DFT results

DFT (LDA) gives triclinic C32H30O8S2 [P-1] (at 0.5 GPa) (remark: doubtful: the k-points may have missed a band edge, or a crossing of bands) an electron effective mass of 4.01 m0. DFT-PBEsol predicts that tetragonal Sr2MoO5 [I4mm] has an electron effective mass of 3.38 m0. DFT-HSE06 predicts that cubic Cs2CaPbBr6 [Fm-3m] has an electron effective mass of 0.44 m0. SCAN+rVV10 predicts that tetragonal SnGeO4 [I4_1/amd] has an electron effective mass of 0.20 m0. HSE03 gives triclinic Sr10N4SeS3 [P1] (-3% biaxial strain in the (010) plane) an electron effective mass of 0.31 m0. GLLB-SC predicts that rhombohedral RbIBr2 [R-3m] (-1.2% uniaxial strain along [0001]) has an electron effective mass of 1.10 m0. DFT-PBEsol predicts that tetragonal Pb2Mg2SSe3 [P4mm] (at 4.5 GPa) has an electron effective mass of 0.23 m0. rev-vdW-DF2 predicts that tetragonal SnO [I4/m] (+2.4% biaxial strain in the (100) plane, other dimensions held) (remark: doubtful) has an electron effective mass of 0.47 m0. HISS predicts that K5AgO2Te [P4/mmm] has an electron effective mass of 1.09 m0. mBJ gives hexagonal InHF2 [P6_3/mmc] an electron effective mass of 0.73 m0. TASK gives orthorhombic MgSiN2 [Pna21] an electron effective mass of 0.38 m0. DFT-r2SCAN predicts that trigonal Zn8SSe7 [P3m1] has an electron effective mass of 0.14 m0. DFT-HSE06 predicts that scheelite-type LuVO4 [I4_1/a] (-0.8% biaxial strain in the (001) plane) has an electron effective mass of 2.03 m0. DFT-PBEsol predicts that rhombohedral LiCa2AgCl6 [R3] (at 1.5 GPa) has an electron effective mass of 0.48 m0. r²SCAN+D3(BJ) predicts that trigonal Ga4Al4TeSe7 [P3m1] (-0.75% biaxial strain in the (0001) plane) has an electron effective mass of 0.59 m0. DFT-r2SCAN predicts that monoclinic Cu2Al2SeTe3 [C2] has an electron effective mass of 0.17 m0. r²SCAN+rVV10 predicts that triclinic C4H12F4O2S2Pb2 [P-1] (at 4.5 GPa) has an electron effective mass of 1.57 m0. DFT-HSE06 gives SbB4N5 [I-4] an electron effective mass of 0.56 m0. r²SCAN+D3(BJ) gives rhombohedral C6H12N3OP [R3m] (at 4 GPa) an electron effective mass of 0.94 m0. DFT (LDA) predicts that hexagonal MgMoN2 [P6_3/mmc] has an electron effective mass of 0.59 m0. rev-vdW-DF2 gives trigonal Pb2CdCl6 [P-31m] an electron effective mass of 0.67 m0. MS1 predicts that orthorhombic AgC4N3 [Ima2] (at 6 GPa) (remark: doubtful) has an electron effective mass of 2.42 m0. DFT-HSE06 predicts that orthorhombic SiS2 [C222_1] has an electron effective mass of 0.84 m0. DFT-r2SCAN predicts that tetragonal CsMg4SbAs2 [P4/mmm] (+2% biaxial strain in the (100) plane) has an electron effective mass of 0.23 m0.